Compound; Symmetry; Case; Method; Remark; Result; lab value
interface between Sn(100) and SiO2(111) (α-cristobalite structure); -; -; r2SCAN+rVV10; this method failed a lab check: a work of adhesion's change between two substrates; "W_sep 0.17 J/m²; interfacial work of adhesion (bounded above by 2γ of the metal) 0.17 J/m²"; Sn on SiO2: work of adhesion = 0.198 J/m² (1423 K, liquid metal, in high vacuum, sessile drop)
AuCa3Sb; P2_1/m, no. 11; -; r2SCAN+rVV10; -; "gold electric field gradient (V_zz) -16.8 ×10²¹ V/m²; EFG asymmetry parameter η at the Au site 0.75; magnitude of the Au quadrupole coupling constant 223 MHz; Au NQR frequency ν_NQR (highest line) 121 MHz"; -
UNiNaS4; P2_1/m, no. 11; -; r2SCAN; -; "magnitude of the Ni quadrupole coupling constant 24.4 MHz; Ni NQR frequency ν_NQR (highest line) 12.8 MHz"; -
zinc-blende AlP; -; aluminum antisite on the phosphorus site; r2SCAN with HSE06 band edges; -; "zero-phonon energy for electron capture at a centre of charge +1 1.31 eV; relaxation energy for electron capture in charge state +1 0.38 eV; average phonon energy ⟨ħω⟩ for electron trapping at a defect of charge +1 38 meV; luminescence band maximum for radiative capture of an electron by the defect with charge +1 0.92 eV; emission linewidth at room temperature for electron capture by the +1 charge state 0.36 eV"; -
Ir2Cs3H9; P6_3/mmc, no. 194; -; r2SCAN; -; "iridium electric field gradient (V_zz) -20.9 ×10²¹ V/m²; EFG asymmetry parameter η at the Ir site 0.00; magnitude of the Ir quadrupole coupling constant 412 MHz; Ir NQR frequency ν_NQR (highest line) 206 MHz"; -
rhombohedral LaAlO3; R-3c; N on O's site next to Sr on La's site; HSE06; the host may rearrange around N_O–Sr_La(+1); "double donor level (2+/+) above E_v 1.41 eV; double donor level (2+/+) below E_c 4.06 eV; transition level (+/−) above E_v 1.54 eV; transition level (+/−) below E_c 3.92 eV"; -
Cu2HgGeTe2Se2; C2; -; r2SCAN+rVV10; -; "mercury electric field gradient (V_zz) 7.14 ×10²¹ V/m²; EFG asymmetry parameter η at the Hg site 0.34"; -
Al5Sc4Y; P4/mmm, no. 123; neutral yttrium vacancy, yttrium-rich environment; r2SCAN; ends as Sc on Y's site beside a vacancy of Sc; energy of formation 1.16 eV; -
ordered AgInSe0.5S1.5; C2, no. 5; -; GW (G0W0@r2SCAN); -; calculated band gap E_g 1.56 eV; -
orthorhombic Ca2Si; Pnma, no. 62; boron-on-silicon substitution; HSE06; -; "acceptor level (0/−) above E_v 0.37 eV; acceptor level (0/−) below E_c 0.34 eV"; -
rhombohedral Ba2NF(10-14)/tetragonal In2S3(001) heterointerface; -; -; r2SCAN+rVV10 with HSE06 band edges; this method missed its lab check; "VBO (Ba2NF − In2S3) 0.38 eV; CBO (Ba2NF − In2S3) 0.29 eV"; -
SnGaPdIrSr; P4/nmm, no. 129; recoil-free γ-ray resonance absorption by iridium-193; r2SCAN; -; "Mössbauer quadrupole splitting of iridium -0.87 mm/s; iridium electric field gradient (V_zz) -5.66 ×10²¹ V/m²; EFG asymmetry parameter η at the Ir site 0.00"; -
Sr2PtCu3Ge4; P-4m2; -; r2SCAN; -; "platinum electric field gradient (V_zz) 4.61 ×10²¹ V/m²; EFG asymmetry parameter η at the Pt site 0.00"; -
Pm-3m RbHgF3(100) on R-3m CuRhO2(10-14); -; -; r2SCAN+rVV10 with HSE06 band edges; -; "VBO (RbHgF3 − CuRhO2) -0.58 eV; CBO (RbHgF3 − CuRhO2) -0.62 eV"; -
AuPt3Sc2Si4; P-4m2, no. 115; -; r2SCAN; -; "magnitude of the Au quadrupole coupling constant 56.4 MHz; Au NQR frequency ν_NQR (highest line) 28.2 MHz"; -
PtPdTa2; Cmmm, no. 65; -; r2SCAN; -; "EFG asymmetry parameter η at the Ta site 0.34; EFG asymmetry parameter η at the Pd site 0.09"; -
ZrFe4Ge6; I-42m; -; r2SCAN; The state that began with all its spins parallel has lost its moments, and lies 16 meV per spin above this order in r2SCAN, which is far less than parallel spins do in the model. So its spins don't follow the model, and none of these values can be relied on; mean spins by Hirshfeld partitioning (Fe) 1.05 μB; -
AuLaSb2; P4/nmm, no. 129; -; HSE06+D3; -; compression modulus 85 GPa; -
PtScB4; Pbam, no. 55; -; r2SCAN; -; "platinum electric field gradient (V_zz) 6.01 ×10²¹ V/m²; EFG asymmetry parameter η at the Pt site 0.20"; -
CsSrNpBr6; Cc; -; r2SCAN+rVV10; -; on-site magnetic moment m_Np 3.76 Bohr magnetons; -
OsGaSrO6; P312, no. 149; -; r2SCAN; -; "osmium electric field gradient (V_zz) -34.9 ×10²¹ V/m²; EFG asymmetry parameter η at the Os site 0.19; magnitude of the Os quadrupole coupling constant 726 MHz; Os NQR frequency ν_NQR (highest line) 365 MHz"; -
Ge0.3333O0.6667 glass; -; cadmium-on-germanium substitution; HSE06; "this method missed its lab check; a learned potential made the glass"; SD of vertical charge transition level from E_VBM across defect sites (q: -1 → 0) 0.23 eV; -
Y6Ge3S14; P3, no. 143; conduction electrons; r2SCAN+SOC; -; 300 K Seebeck coefficient when doped to 1e+21 carriers per cubic centimeter -42 μV K⁻¹; -
Tl2Au2UTe4; C2/m; -; r2SCAN+rVV10; -; "gold electric field gradient (V_zz) 6.06 ×10²¹ V/m²; EFG asymmetry parameter η at the Au site 0.16; magnitude of the Au quadrupole coupling constant 80.2 MHz; Au NQR frequency ν_NQR (highest line) 40.3 MHz"; -
CoNi2; C2/c; -; r2SCAN+SOC; -; orbital moment per Co atom for M ∥ [1 0 0.68] 0.079 Bohr magnetons; -
rhombohedral WS2; -; tungsten vacancy; HSE06; further charges may be stable; "acceptor level (0/−) above E_v 0.26 eV; acceptor level (0/−) below E_c 1.35 eV; double acceptor level (−/2−) above E_v 0.78 eV; double acceptor level (−/2−) below E_c 0.83 eV; triple acceptor level (2−/3−) above E_v 1.28 eV; triple acceptor level (2−/3−) below E_c 0.32 eV"; -
CeLaH2S2; P-6m2, no. 187; -; r2SCAN; -; "electron effective mass m_n* (density of states) 0.38 m_0; effective density of states in the conduction band at room temperature 5.9e+18 per cm³; energy separation to the next conduction band of the same spin 0.24 eV; opposite-spin CB edge relative to the overall CB minimum 0.12 eV; valence-band hole effective mass 32 m_0; density of states effective mass of holes 14 m_0"; -
HgPbNa2Cl6; R3, no. 146; -; r2SCAN+rVV10; -; "mercury electric field gradient (V_zz) 3.10 ×10²¹ V/m²; EFG asymmetry parameter η at the Hg site 0.00; magnitude of the Hg quadrupole coupling constant 29.0 MHz; Hg NQR frequency ν_NQR (highest line) 14.5 MHz"; -
Sb2Te5; C2/m, no. 12; conduction electrons; HSE06+SOC; -; 300 K Seebeck coefficient when doped to 1e+21 carriers per cubic centimeter -35 μV K⁻¹; -
ZnPd14Ni; Amm2, no. 38; -; r2SCAN; -; "avg. Bader charge (Ni) 0.39 e; avg. Bader charge (Pd) -0.07 e; avg. Bader charge (Zn) 0.57 e"; -
SrLaIr4; F-43m; -; r2SCAN; -; stiffness matrix element C44 46.0 GPa; -
Fm-3m PbSe(110) on Pnma GdAlO3(001); -; -; r2SCAN+rVV10 with HSE06 band edges; "4f levels left out; this method missed its lab check"; CBO (PbSe − GdAlO3) -3.77 eV; -